Calculated properties

calcite-type InBO3 (space group No. 167) / the study of doping limits (r2SCAN, against HSE06's band edges) / n-type doping limit below the CBM -0.68 eV
KNbSe2 (space group No. 160) / the study of doping limits (r2SCAN+rVV10, against HSE06's band edges) / n-type doping limit below the CBM 1.51 eV / lowest Fermi level attainable by p-type doping, referenced to the VBM -2.03 eV
Ag2ZrO3 (space group No. 12) / the study of doping limits (r2SCAN, against HSE06's band edges) / n-type doping limit below the CBM 1.57 eV
Cd2ZnSe3 (space group No. 9) / the study of doping limits (r2SCAN, against HSE06's band edges) / n-type doping limit below the CBM -0.71 eV / lowest Fermi level attainable by p-type doping, referenced to the VBM -0.22 eV
ZnIn10Al8SiP20 (space group P1) / the study of doping limits (r2SCAN+rVV10, against HSE06's band edges) / n-type doping limit below the CBM 0.81 eV / lowest Fermi level attainable by p-type doping, referenced to the VBM 0.83 eV / lesser of the p-type doping limit above EV and the n-type doping limit below EC 0.81 eV
Li6ZnGeSi2Te2Se8 (space group No. 4) / the study of doping limits (r2SCAN+rVV10, against HSE06's band edges) / n-type doping limit below the CBM 1.25 eV / lowest Fermi level attainable by p-type doping, referenced to the VBM 1.06 eV / lesser of the p-type doping limit above EV and the n-type doping limit below EC 1.06 eV
Cu2GeS3 (space group No. 44) / the study of doping limits (r2SCAN, against HSE06's band edges) / n-type doping limit below the CBM -0.12 eV / lowest Fermi level attainable by p-type doping, referenced to the VBM -0.51 eV
Hg26O25(O3) (space group No. 5) / the study of doping limits (r2SCAN+rVV10, against HSE06's band edges) / n-type doping limit below the CBM 0.99 eV
Cs2Au2SnS4 (space group No. 70) / the study of doping limits (r2SCAN+rVV10, against HSE06's band edges) / n-type doping limit below the CBM 0.59 eV / lowest Fermi level attainable by p-type doping, referenced to the VBM 0.38 eV
stannite Cu2ZnSnS4 / the study of doping limits (r2SCAN, against HSE06's band edges) / n-type doping limit below the CBM 0.39 eV / lowest Fermi level attainable by p-type doping, referenced to the VBM 0.18 eV
Ca3GeO (space group Pnma) / the study of doping limits (r2SCAN, against HSE06's band edges) / n-type doping limit below the CBM -0.29 eV / lowest Fermi level attainable by p-type doping, referenced to the VBM -0.99 eV
Ba4VN4 (space group No. 2) / the study of doping limits (r2SCAN, against HSE06's band edges) / n-type doping limit below the CBM -0.05 eV / lowest Fermi level attainable by p-type doping, referenced to the VBM -0.57 eV
InAsSe3 (space group No. 36) / the study of doping limits (r2SCAN+rVV10, against HSE06's band edges) / n-type doping limit below the CBM 0.24 eV / lowest Fermi level attainable by p-type doping, referenced to the VBM -0.03 eV / lesser of the p-type doping limit above EV and the n-type doping limit below EC -0.03 eV
Ti6Ga2O (space group No. 225) / the study of doping limits (r2SCAN, against HSE06's band edges) / n-type doping limit below the CBM -0.44 eV / lowest Fermi level attainable by p-type doping, referenced to the VBM -0.21 eV / lesser of the p-type doping limit above EV and the n-type doping limit below EC -0.44 eV
AgAuInGaO4 (space group No. 51) / the study of doping limits (r2SCAN, against HSE06's band edges) / n-type doping limit below the CBM 0.20 eV / lowest Fermi level attainable by p-type doping, referenced to the VBM -1.20 eV
BiRuS (space group No. 7) / the study of doping limits (r2SCAN, against HSE06's band edges) / n-type doping limit below the CBM 0.05 eV / lowest Fermi level attainable by p-type doping, referenced to the VBM -0.15 eV